DFT results

crystal & system & method & remark & result \\
\hline
amorphous In-Ga-Zn oxide (In:Ga:Zn = 2:3:1) & O atom (neighbours Ga at 1.83 Å (which has 4 O), In at 2.07 Å (6 O), In at 2.21 Å (6 O)), defect-free, quenched sample 3, 1 eV broadening, energy scale calibrated to ZnO's measured peak & r²SCAN with a full core hole & such values missed their lab check; a learned potential made the glass & onset of the O K-edge absorption (where the cross-section reaches 0.25 Mb) 531.68 eV; centroid of the O K-edge absorption (over 528 to 548 eV) 538.61 eV; peak energy of the O K-edge absorption (1st of 3 peaks) 533.4 eV; peak energy of the O K-edge absorption (2nd of 3 peaks) 538.7 eV; peak energy of the O K-edge absorption (3rd of 3 peaks) 546.4 eV \\
a-InGaZnO$_4$ (low density, 5.53 g/cc) & O atom (neighbours Ga at 1.85 Å (which has 5 O), Ga at 1.87 Å (4 O), In at 2.19 Å (5 O)), defect-free, quenched sample 5, 1 eV broadening, energy scale calibrated to ZnO's measured peak & r²SCAN with half a core hole & such values missed their lab check; a learned potential made the glass & onset of the O K-edge absorption (where the cross-section reaches 0.25 Mb) 532.03 eV; centroid of the O K-edge absorption (over 528 to 548 eV) 539.29 eV; peak energy of the O K-edge absorption (1st of 4 peaks) 534.3 eV; peak energy of the O K-edge absorption (2nd of 4 peaks) 537.3 eV; peak energy of the O K-edge absorption (3rd of 4 peaks) 541.9 eV; peak energy of the O K-edge absorption (4th of 4 peaks) 544.4 eV \\
amorphous In-Ga oxide (In:Ga = 1:2) & O atom (neighbours Ga at 1.84 Å (which has 5 O), Ga at 1.85 Å (5 O), In at 2.17 Å (6 O)), defect-free, quenched sample 6, 1 eV broadening, energy scale calibrated to ZnO's measured peak & LAK with a full core hole on r²SCAN geometries & such values missed their lab check; a learned potential made the glass & onset of the O K-edge absorption (where the cross-section reaches 0.25 Mb) 532.37 eV; centroid of the O K-edge absorption (over 528 to 548 eV) 538.93 eV; peak energy of the O K-edge absorption (1st of 3 peaks) 534.6 eV; peak energy of the O K-edge absorption (2nd of 3 peaks) 536.4 eV; peak energy of the O K-edge absorption (3rd of 3 peaks) 540.8 eV \\
amorphous 3:1:1 indium-gallium-zinc oxide & O atom (neighbours Zn at 2.10 Å (which has 4 O), In at 2.10 Å (5 O), In at 2.18 Å (5 O), In at 2.24 Å (6 O)), defect-free, quenched sample 5, 1 eV broadening, energy scale calibrated to ZnO's measured peak & r²SCAN with half a core hole & such values missed their lab check; a learned potential made the glass & onset of the O K-edge absorption (where the cross-section reaches 0.25 Mb) 531.06 eV; centroid of the O K-edge absorption (over 528 to 548 eV) 538.72 eV; peak energy of the O K-edge absorption (1st of 4 peaks) 533.5 eV; peak energy of the O K-edge absorption (2nd of 4 peaks) 537.7 eV; peak energy of the O K-edge absorption (3rd of 4 peaks) 540.6 eV; peak energy of the O K-edge absorption (4th of 4 peaks) 545.2 eV \\